Computed values

Formula; Space group; Case; Functional; Remark; Result
AlGe3Ni4; Cm; (010)-oriented surface, without spin polarization; DFT (r2SCAN); -; surface formation energy 1.5 J m-2
vanadium monoxide (VO); Pmmn; -; hybrid DFT (HSE06); -; calculated E_gap 3.2 eV
Ni4Sb12Sn; Im-3; -; DFT (r2SCAN); -; net spin moment 0.0 μ_B/atom
Cu4HgSc; F-43m; -; DFT (r2SCAN); -; "elastic shear modulus 60 GPa; modulus of elasticity 155 GPa"
orthorhombic perovskite praseodymium indate; -; -; r2SCAN+rVV10; 4f moments left out; net spin moment 0.0 μ_B/atom
cobalt dioxide (CoO2); C2/m; -; r2SCAN+U+rVV10; -; bulk modulus 124 GPa
Mn5Ti(PO4)6; P21; -; r2SCAN+U; -; net spin moment 0.0 μ_B/atom
B4Co5Y2; Fmmm; -; DFT (r2SCAN); -; mean atomic volume 11 Å^3/atom
MnGaB; Cmcm; -; DFT (r2SCAN); -; bulk modulus 117 GPa
Ti2Mn4Al3; I4/mmm; -; DFT (r2SCAN); -; formation energy per atom -0.3 eV atom⁻¹
GeMnZr; Pnma; -; DFT (r2SCAN); -; "ρ 7.10 g cm⁻³; formation energy ΔE_cp relative to the most competing phases 6 meV atom⁻¹; crystal binding energy relative to isolated atoms 4.97 eV atom⁻¹; Fermi-level density of states 0.26 per eV per atom"
HfTiO4; P-1; -; r2SCAN+DMFT at 600 K, paramagnetic; -; "max. local √⟨m_z²⟩ (DMFT) 1.14 Bohr magnetons; largest screened local moment along one axis from paramagnetic DMFT 0.00 Bohr magnetons"